Task: estimate the r²SCAN ΔSCF on r²SCAN+rVV10 geometries result for an N atom (in C4H13N2Si; bonded to 2 C and Si, and to Hf of the surface) of the adsorbed product of the step O-H* + SiH(NMe2)3 → O-SiH(NMe2)2* + HNMe2 on hydroxyl-covered m-HfO₂(1̄11) with terminal OH at 2.3/nm², bridging OH at 2.3/nm² and H₂O at 2.3/nm² (coverage = 0.76/nm2) (remark: not checked against measurements; the product may have lower forms).
Answer: core-level N 1s binding-energy shift (relative to N bonded to 2 C and Si in gaseous SiH(NMe2)3) -0.09 eV, initial-state part of the N 1s shift (relative to N bonded to 2 C and Si in gaseous SiH(NMe2)3) 1.23 eV and final-state (screening) part of the N 1s shift (relative to N bonded to 2 C and Si in gaseous SiH(NMe2)3) -1.32 eV

Q: What does r²SCAN ΔSCF on r²SCAN+rVV10 geometries give for an N atom (bonded to 2 C and Si) of intact adsorbed (di-sec-butylamino)silane on clean (111) surface of copper (coverage = 1.14/nm2) (remark: not checked against measurements)?
A: The core-level N 1s binding-energy shift (relative to N bonded to 2 C and Si in gaseous SiH3(NsBu2), after adding the adsorbate-free surface's work function) is -0.58 eV, the initial-state part of the N 1s shift (relative to N bonded to 2 C and Si in gaseous SiH3(NsBu2), after adding the adsorbate-free surface's work function) is 1.64 eV and the final-state (screening) part of the N 1s shift (relative to N bonded to 2 C and Si in gaseous SiH3(NsBu2), after adding the adsorbate-free surface's work function) is -2.22 eV.

Task: estimate the PBEsol ΔSCF on HSE06 geometries result for an N atom (bonded to 3 Si at 1.71 to 1.76 Å; 3.6 Å from the defect's centre; 5.3 Å into the amorphous Si3N4 from the interface at the N face (000-1) of GaN) at an N vacancy (charge -1; 3.7 Å into the amorphous Si3N4 from the interface at the Ga face (0001) of GaN) in a stack of Si3N4 on the polar faces of GaN (remark: atoms' shifts narrowly missed their lab check; one small model of the interface; includes a wider rearrangement of the stack; atoms move off their sites; a lower structure may be missing).
Answer: core-level N 1s binding-energy shift (relative to the same atom without the defect) -0.42 eV, initial-state part of the N 1s shift (relative to the same atom without the defect) -0.46 eV and final-state (screening) part of the N 1s shift (relative to the same atom without the defect) 0.04 eV

Task: estimate the r²SCAN ΔSCF on r²SCAN+rVV10 geometries result for an N atom (in C6H18HfN3; bonded to 2 C and Hf; one of 3 alike) of the adsorbed product of the step O-H* + HfCp(NMe2)3 → O-Hf(NMe2)3* + CpH on OH-terminated α-cristobalite SiO₂(101) bearing 4.9 single Si–OH groups per square nanometer (coverage = 0.61/nm2) (remark: not checked against measurements; the product may have lower forms).
Answer: core-level N 1s binding-energy shift (relative to N bonded to 2 C and Hf in gaseous HfCp(NMe2)3, a mean over 3 such atoms) 0.25 eV, initial-state part of the N 1s shift (relative to N bonded to 2 C and Hf in gaseous HfCp(NMe2)3, a mean over 3 such atoms) 0.64 eV and final-state (screening) part of the N 1s shift (relative to N bonded to 2 C and Hf in gaseous HfCp(NMe2)3, a mean over 3 such atoms) -0.39 eV

Q: What does PBEsol ΔSCF on r²SCAN+rVV10 geometries give for an N atom (in C7H19N2Sn; bonded to 2 C and Sn, and to Zn of the surface; one of 2 alike) of the adsorbed product of the step O-H* + Sn(iPr)(NMe2)3 → O-Sn(iPr)(NMe2)2* + HNMe2 on hydroxylated wurtzite ZnO(0001), with 5.6 bridging OH per nm² (coverage 0.92 per nm²) (remark: not checked against measurements; the slab has an unscreened polarization field; the product may have lower forms)?
A: The core-level N 1s binding-energy shift (relative to N bonded to 2 C and Sn in gaseous Sn(iPr)(NMe2)3) is -1.71 eV.

Q: What does PBEsol ΔSCF on HSE06 geometries give for an N atom (bonded to 2 Si at 1.61 to 1.64 Å with an angle of 117°; 0.0 Å from the defect's centre; 4.4 Å into the amorphous Si3N4 from the interface) at an N dangling bond (backed by two Si) (charge -1; 4.4 Å into the amorphous Si3N4 from the interface) in a stack of SiO₂ film on Si₃N₄ (remark: atoms' shifts narrowly missed their lab check; one small model of the interface)?
A: The core-level N 1s binding-energy shift (relative to the same atom without the defect) is -2.70 eV, the initial-state part of the N 1s shift (relative to the same atom without the defect) is -2.22 eV and the final-state (screening) part of the N 1s shift (relative to the same atom without the defect) is -0.48 eV.

Q: What does PBEsol ΔSCF on r²SCAN+rVV10 geometries give for an N atom (in C6H18N3Sn; bonded to 2 C and Sn, and to Ge of the surface; one of 2 alike) of reacted Sn(NMe2)4 (split into C6H18N3Sn (on Ge) and C2H6N (on Ge)) on clean (100) surface of germanium with p(2×2) ordering of buckled dimers (coverage = 0.78/nm2) (remark: not checked against measurements; other products may be lower)?
A: The core-level N 1s binding-energy shift (relative to N bonded to 2 C and Sn in gaseous Sn(NMe2)4) is 0.14 eV.

Q: What does r²SCAN ΔSCF give for the gallium-yttrium pair (GaAl–YAl) in wurtzite AlN (charge 0, atom: N with 2 Al at 1.86 Å, 1 Ga at 1.93 Å and 1 Y at 2.19 Å, 1.9 Å from the defect) (remark: such values missed their lab check)?
A: The core-level N 1s binding-energy shift (relative to the perfect crystal) is -0.37 eV, the initial-state part of the N 1s shift (relative to the perfect crystal) is -0.11 eV and the final-state (screening) part of the N 1s shift (relative to the perfect crystal) is -0.26 eV.

Task: estimate the PBEsol ΔSCF on HSE06 geometries result for an N atom (bonded to 3 Ga at 1.86 to 2.02 Å and 1 Al at 1.91 Å; 3.2 Å from the defect's centre; 1.7 Å into the Al0.25Ga0.75N from the interface at the N face (000-1) of GaN) at an N vacancy (charge +3; 1.6 Å into the Al0.25Ga0.75N from the interface at the N face (000-1) of GaN) in a stack of Al₀.₂₅Ga₀.₇₅N grown pseudomorphically on GaN(0001) (remark: atoms' shifts narrowly missed their lab check; one small model of the interface; the alloy is an ordered stand-in).
Answer: core-level N 1s binding-energy shift (relative to the same atom without the defect) 1.16 eV, initial-state part of the N 1s shift (relative to the same atom without the defect) 1.31 eV and final-state (screening) part of the N 1s shift (relative to the same atom without the defect) -0.15 eV

Q: What does r²SCAN ΔSCF give for the boron-vacancy pair (BN–VN) in h-BN [P6₃/mmc] (at the measured lattice, charge +1, atom: N with 3 B at 1.37 to 1.49 Å, 2.5 Å from the defect) (remark: such values missed their lab check)?
A: The core-level N 1s binding-energy shift (relative to the perfect crystal) is 1.66 eV, the initial-state part of the N 1s shift (relative to the perfect crystal) is 1.77 eV and the final-state (screening) part of the N 1s shift (relative to the perfect crystal) is -0.11 eV.

Task: estimate the HSE06 ΔSCF result for an N atom (bonded to 1 H at 1.02 Å and 2 Si at 1.70 to 1.73 Å; 0.5 Å from the defect's centre; 0.1 Å into the amorphous Si3N4 from the interface) at an N dangling bond (backed by two Si) with added H (charge +2; 0.1 Å into the amorphous Si3N4 from the interface) in a stack of Si₃N₄/Si(001) (remark: atoms' shifts narrowly missed their lab check; one small model of the interface; includes a wider rearrangement of the stack).
Answer: core-level N 1s binding-energy shift (relative to the mean line inside the amorphous Si3N4 without the defect) 1.07 eV

Q: What does PBEsol ΔSCF on r²SCAN+rVV10 geometries give for an N atom (in a molecule with no bond to the surface; bonded to H, C and N; donating an H bond to O) of intact adsorbed 1,2,4-triazole on hydroxylated α-Al₂O₃(0001) surface with 15.3 bridging OH groups per nm² (coverage = 0.73/nm2) (remark: not checked against measurements)?
A: The core-level N 1s binding-energy shift (relative to N bonded to H, C and N in gaseous triazole) is -2.21 eV.

Q: What does HSE06 ΔSCF on r²SCAN geometries give for the boron-hafnium pair (BSi–HfSi) in beta-Si₃N₄ [P6₃/m] (charge -1, atom: N with 1 B at 1.52 Å, 1 Si at 1.67 Å and 1 Hf at 1.97 Å, 1.5 Å from the defect) (remark: such values missed their lab check)?
A: The core-level N 1s binding-energy shift (relative to the same site in the perfect crystal) is -1.74 eV and the core-level N 1s binding-energy shift (relative to the mean over N's sites in the perfect crystal) is -2.04 eV.

Task: estimate the r²SCAN ΔSCF result for the hafnium-nitrogen pair (HfIn–NO) in bixbyite In₂O₃ [Ia3̄] (charge 0, on the In site with 6 O at 2.13 to 2.23 Å, atom: N with 1 Hf at 2.07 Å and 3 In at 2.13 to 2.20 Å, part of the defect) (remark: such values missed their lab check).
Answer: core-level N 1s binding-energy shift (relative to N on O's site at charge -1) 0.42 eV, initial-state part of the N 1s shift (relative to N on O's site at charge -1) 0.29 eV and final-state (screening) part of the N 1s shift (relative to N on O's site at charge -1) 0.13 eV